gillespite (BaFeSi₄O₁₀) by r2SCAN+U and HSE06 → band center of the strongest IR absorption 1057 1/cm, integrated molar absorption coefficient of the strongest IR band 2644 km/mol, sum of IR intensities 12177 km/mol, highest longitudinal-optic (LO) polar mode frequency 1285 1/cm
Hf1 Mg1 S5 Sr2 (Cmc2₁, No. 36) by r2SCAN meta-GGA → band center of the strongest IR absorption 212 1/cm, integrated molar absorption coefficient of the strongest IR band 1260 km/mol, sum of IR intensities 4281 km/mol, highest longitudinal-optic (LO) polar mode frequency 436 1/cm
NaGaCr2O8 (C2/m) by r2SCAN meta-GGA → band center of the strongest IR absorption 840 1/cm, integrated molar absorption coefficient of the strongest IR band 2579 km/mol, sum of IR intensities 7923 km/mol, highest longitudinal-optic (LO) polar mode frequency 1067 1/cm
BiGaO3 (R3c) by r2SCAN meta-GGA → band center of the strongest IR absorption 262 1/cm, integrated molar absorption coefficient of the strongest IR band 1890 km/mol, sum of IR intensities 4900 km/mol, highest longitudinal-optic (LO) polar mode frequency 616 1/cm
CH₂HgN₅ (P2₁/c, No. 14) by r2SCAN+rVV10 and r2SCAN → band center of the strongest IR absorption 3312 1/cm, integrated molar absorption coefficient of the strongest IR band 1096 km/mol, sum of IR intensities 3998 km/mol, highest longitudinal-optic (LO) polar mode frequency 3513 1/cm
F6 Sn1 Zn1 (R3̄, No. 148) by r2SCAN meta-GGA → band center of the strongest IR absorption 559 1/cm, integrated molar absorption coefficient of the strongest IR band 663 km/mol, sum of IR intensities 1826 km/mol, highest longitudinal-optic (LO) polar mode frequency 637 1/cm
HgZnSe2 (Pmn21) by r2SCAN+rVV10 and r2SCAN → band center of the strongest IR absorption 161 1/cm, integrated molar absorption coefficient of the strongest IR band 155 km/mol, sum of IR intensities 783 km/mol, highest longitudinal-optic (LO) polar mode frequency 233 1/cm
As2 O9 Zr2 (C2/m, No. 12) by r2SCAN meta-GGA → band center of the strongest IR absorption 821 1/cm, integrated molar absorption coefficient of the strongest IR band 1667 km/mol, sum of IR intensities 13250 km/mol, highest longitudinal-optic (LO) polar mode frequency 1018 1/cm
Ca1 F6 Ga1 In1 (P312, No. 149) by r2SCAN meta-GGA → band center of the strongest IR absorption 359 1/cm, integrated molar absorption coefficient of the strongest IR band 730 km/mol, sum of IR intensities 2408 km/mol, highest longitudinal-optic (LO) polar mode frequency 513 1/cm
Cr5O12 (Pbcn) by r2SCAN+U and HSE06 → band center of the strongest IR absorption 884 1/cm, integrated molar absorption coefficient of the strongest IR band 1789 km/mol, sum of IR intensities 15627 km/mol, highest longitudinal-optic (LO) polar mode frequency 1106 1/cm
Cs2 Mn1 Te2 (Ibam, No. 72) by r2SCAN+rVV10 and HSE06 → band center of the strongest IR absorption 174 1/cm, integrated molar absorption coefficient of the strongest IR band 176 km/mol, sum of IR intensities 395 km/mol, highest longitudinal-optic (LO) polar mode frequency 199 1/cm
Mo1 O11 P3 Si1 (R3̄c, No. 167) by r2SCAN+U and HSE06 → band center of the strongest IR absorption 973 1/cm, integrated molar absorption coefficient of the strongest IR band 2638 km/mol, sum of IR intensities 13700 km/mol, highest longitudinal-optic (LO) polar mode frequency 1308 1/cm
Ag2HgSiSeS3 (Cm) by r2SCAN meta-GGA → band center of the strongest IR absorption 472 1/cm, integrated molar absorption coefficient of the strongest IR band 804 km/mol, sum of IR intensities 2628 km/mol, highest longitudinal-optic (LO) polar mode frequency 523 1/cm
MgZn3Te4 (I-42m) by r2SCAN+rVV10 and r2SCAN → band center of the strongest IR absorption 260 1/cm, integrated molar absorption coefficient of the strongest IR band 368 km/mol, sum of IR intensities 1357 km/mol, highest longitudinal-optic (LO) polar mode frequency 277 1/cm